tetragonal Pd$_2$SrZn$_9$ in I4$_1$/amd
functional: r2SCAN
net magnetization: 0.00 μ_B/atom

Bi3Cu2Sb3O14 in R-3m
functional: r2SCAN
remark: the magnetic order is undecided
net magnetization: 0.09 μ_B/atom

tetragonal Ba$_4$In$_2$O$_8$ in P4/mmm
functional: r²SCAN+rVV10
net magnetization: 0.00 μ_B/atom

orthorhombic Br$_4$CaLi$_2$ in Cmmm
functional: r2SCAN
net magnetization: 0.00 μ_B/atom

orthorhombic magnesium tetraboride in Pnma
functional: r²SCAN+rVV10
net magnetization: 0.00 μ_B/atom

monoclinic AgBiPd$_3$ in P2$_1$/m
functional: r²SCAN+rVV10
net magnetization: 0.00 μ_B/atom

monoclinic In$_5$S$_{12}$Tb$_3$ in P2$_1$/m
functional: HSE06
remark: 4f moments left out
net magnetization: 0.00 μ_B/atom

tetragonal HgLi$_2$SnTe$_4$ in I-42m
functional: r2SCAN
net magnetization: 0.00 μ_B/atom